{"compound": "V_O near the a-SiO2/1L-MoS2 interface", "system": "7.5 Å deep in the a-SiO2 layer measured from interface 1, bonded to 2 Si", "method": "TASK", "remark": "one site in one model; a metastable level in HSE06; includes a wider rearrangement of the stack; not converged with the cell's size; the same calculation in HSE06 missed its lab check", "energy separation from the monolayer MoS2 VBM up to the (+2/+1) transition level [eV]": 1.26}
{"compound": "S replacing O near the interface of amorphous Al2O3 on a single MoS2 layer", "system": "6.6 Å deep in the a-Al2O3 layer measured from interface 1, bonded to 3 Al", "method": "HISS", "remark": "one site in one model; includes a wider rearrangement of the stack; the same calculation in HSE06 missed its lab check", "energy separation from the monolayer MoS2 VBM up to the (+2/0) transition level [eV]": 0.96}
{"compound": "S replacing O near the interface of amorphous HfO2 on a single MoS2 layer", "system": "0.9 Å deep in the a-HfO2 layer measured from interface 2, bonded to 3 Hf", "method": "r²SCAN+rVV10", "remark": "one site in one model; a nearby site is lower; a lower state of another sort isn't counted; includes a wider rearrangement of the stack; the same calculation in HSE06 missed its lab check", "energy separation from the monolayer MoS2 VBM up to the (+2/0) transition level [eV]": 1.14}